{"compound": "In2SiSTe2", "space_group": "I4mm", "method": "PET-OMat-S (machine-learned potential)", "V/N [Å^3/atom]": 29}
{"compound": "InGa3P4", "space_group": "P3m1", "system": "-1% biaxial strain in the (10-10) plane", "method": "HSEsol", "theoretical direct band gap [eV]": 1.563}
{"compound": "HfZr2CrC4", "space_group": "C2/m, no. 12", "method": "r²SCAN", "average distance from the Zr site to its 6 nearest neighbors [Å]": 2.323}
{"compound": "Ba2La2ZnW2O12", "space_group": "R-3, no. 148", "method": "GGA-PBEsol", "CBM effective mass [m0]": 2.13}
{"compound": "YMnFeSi2", "space_group": "F222, no. 22", "method": "r²SCAN", "total magnetic moment per atom [μ_B/atom]": 0.6}
{"compound": "TiAg2Al", "space_group": "Fm-3m, no. 225", "system": "on the lattice of TiCu2Al", "method": "GGA-PBEsol", "N(E) within ~0.2 eV of EF [states/eV per atom]": 0.521, "avg. Fermi velocity vF [10⁵ m/s]": 4.477, "modulus of rigidity (Hill average) [GPa]": 63.08, "Young's modulus E in the Hill approximation [GPa]": 176.8, "elastic stiffness c11 [GPa]": 315.0, "elastic stiffness c12 [GPa]": 291.2}
{"compound": "TiCo4Al5", "space_group": "P4/mmm, no. 123", "method": "HSE", "remark": "doubtful: it includes the strain energy of another functional's geometry", "formation energy from the elements [eV per atom]": -0.5}
{"compound": "SrMg2F6", "space_group": "C2/m, no. 12", "method": "HSE", "theoretical direct band gap [eV]": 9.297}
{"compound": "Cu2InGa4", "space_group": "C2/m, no. 12", "system": "+1.5% biaxial strain in the (100) plane", "method": "GGA-PBEsol", "N(E) within ~0.2 eV of EF [states/eV per atom]": 0.357, "average of the two in-plane principal stresses (tension taken as positive) [GPa]": 1.053}
{"compound": "ordered Ta0.5Nb0.5S4", "space_group": "P422, no. 89", "method": "PET-OMat-S (machine-learned potential)", "elastic stiffness c44 [GPa]": 41.70, "Poisson's ratio νH in the Hill approximation": 0.178, "speed of sound (longitudinal, polycrystalline) [km s⁻¹]": 5.286, "polycrystalline transverse sound velocity [km s⁻¹]": 3.307, "Debye temperature ΘD from the average sound velocity [K]": 409.1}
{"compound": "Fe2Al9", "space_group": "P21/c, no. 14", "method": "r²SCAN", "V/N [Å^3/atom]": 15}
{"compound": "SrMgAl4", "space_group": "F-43m, no. 216", "method": "MACE-MPA-0 (machine-learned potential)", "remark": "without LO-TO splitting", "highest Γ-point phonon frequency [cm⁻¹]": 278}
{"compound": "MnFe3Ge4", "space_group": "R3", "method": "GGA-PBEsol", "mass density [g/cm3]": 8.631, "average nearest-neighbour interatomic distance [Å]": 2.352, "unit-cell parameter a [Å]": 6.524, "c-axis lattice parameter [Å]": 8.032, "average distance from the Ge site to its 13 nearest neighbors [Å]": 2.656}
{"compound": "Fe2Co", "space_group": "P-3m1, no. 164", "system": "-2.4% biaxial strain in the (0001) plane", "method": "PBEsol+DMFT", "theoretical energy band gap [eV]": 0.0}
{"compound": "Hf2BAs", "space_group": "Cmcm, no. 63", "method": "HSE", "V/N [Å^3/atom]": 16}
{"compound": "FeNiF6", "space_group": "R-3, no. 148", "method": "SevenNet-l3i5 (machine-learned potential)", "modulus of rigidity (Hill average) [GPa]": 28.22, "Young's modulus E in the Hill approximation [GPa]": 61.45, "elastic stiffness c11 [GPa]": 52.13, "elastic stiffness c12 [GPa]": -12.23, "elastic stiffness c13 [GPa]": 25.24, "elastic stiffness c33 [GPa]": 91.94}
{"compound": "KScIn2Br6", "space_group": "R3, no. 146", "method": "GGA-PBEsol", "unit-cell parameter a [Å]": 7.848, "c-axis lattice parameter [Å]": 19.43, "mass density [g/cm3]": 3.812, "average nearest-neighbour interatomic distance [Å]": 2.801, "shortest Sc–neighbor distance in the first coordination shell [Å]": 2.624, "distance from Sc to its farthest first-shell neighbor [Å]": 2.663}
{"compound": "MnSnSb2O8", "space_group": "Cmmm, no. 65", "method": "r²SCAN", "remark": "not the ground state", "incompressibility [GPa]": 184}
{"compound": "Pd2CoNi4", "space_group": "Imm2, no. 44", "method": "MACE-MPA-0 (machine-learned potential)", "frequency of the lowest Γ-point optical mode (negative values denote imaginary frequencies) [cm⁻¹]": 78.30}
{"compound": "Al6As5Sb", "space_group": "P3m1, no. 156", "method": "GGA-PBEsol", "remark": "doubtful", "mean high-frequency relative permittivity": 10.04, "direction-averaged n(0)": 3.169}
{"compound": "C13H10N4Te5", "space_group": "C2", "system": "-0.75% biaxial strain in the (010) plane", "method": "RS-DDH", "theoretical direct band gap [eV]": 2.595}
{"compound": "Cu2MnGeSe4", "space_group": "I-42m, no. 121", "method": "PBEsol+DMFT", "largest persistent d-electron local moment in the paramagnet [μB]": 4.793, "max. d-shell μ_inst [μB]": 4.815}
{"compound": "Ba2BiBr", "space_group": "R-3m", "method": "r²SCAN", "directionally averaged hole effective mass (harmonic mean) [m0]": 0.573, "modulus of rigidity (Hill average) [GPa]": 12.39, "Young's modulus E in the Hill approximation [GPa]": 31.10, "elastic stiffness c11 [GPa]": 42.96, "elastic stiffness c12 [GPa]": 14.68}
{"compound": "Ca4Ni4Al", "space_group": "C2/m", "system": "+1.5% biaxial strain in the (010) plane", "method": "r²SCAN+rVV10", "E_strain [meV per atom]": 3.032, "average of the two in-plane principal stresses (tension taken as positive) [GPa]": 1.534}